Compound & Case & Method & Remark & Result \\
\hline
low-cristobalite SiO2(101) carrying 4.9 single silanol (≡Si–OH) sites per nm² & etch step (*O)SiF3 + FNO(g) → *ONO + SiF4(g) (FNO breaking the last Si-O back bond; once the site has reacted with 2 HF), cell area 1.63 nm² & r2SCAN+rVV10 & this method missed its lab check on barriers; a lower path may exist; the saddle may be that of another motion & energy barrier from the adsorbed reactants to the transition state 0.56 eV; TS energy relative to isolated reactants -0.01 eV; reverse activation energy relative to the adsorbed products 0.29 eV \\
otherwise adsorbate-free Ge(001)-(2×1) & reaction Ga(C2H5)2* → GaC2H5* + H* + C2H4(g) (β-hydride elimination; the group's β H atom goes to a surface Ge atom that is three or more bonds from its site) at the two atoms of one dimer (Ge-Ga(C2H5)2 and Ge-H), 2.56 nm² supercell & RPBE//r2SCAN+rVV10 & not checked against measurements; the surface rearranged as it relaxed & forward reaction barrier, Ea,fwd 1.00 eV; reverse activation energy from the adsorbed products 0.57 eV \\